DFT results

Calculations on In₃Al₄P₃As₄ [R3m] (at a pressure of 3 GPa) with GGA-PBEsol yield a change in volume of -3.880 %. With GGA-PBE, we obtain for Na2S [P63/mmc] (at 8 GPa) a change in volume of -17.77 %. With GGA-PBE, we obtain for ordered Na₀.₅Li₀.₅BO₂ [I4̄] (at a pressure of 1.5 GPa) a change in volume of -0.988 %. With GGA-PBEsol, we obtain for CaY₂CrO₆ [R3̄] (at a pressure of 12 GPa) a change in volume of -8.264 %. Calculations on ordered Al₁.₅Ga₀.₅O₃ [R3] (at a pressure of 4 GPa) with GGA-PBEsol yield a change in volume of -1.621 %. Calculations on Zr₃Fe₄Sb₂ [P6̄2m] (at a pressure of 3 GPa) with GGA-PBEsol yield a change in volume of -1.840 %. Calculations on ordered Sc₀.₂₅Ga₀.₅Al₀.₂₅N [P4̄2m] (at a pressure of 16 GPa) with GGA-PBEsol yield a change in volume of -7.435 %. With GGA-PBE, we obtain for Ba₂TiPbO₆ [P4/mmm] (at a pressure of 2.5 GPa) a change in volume of -1.913 %.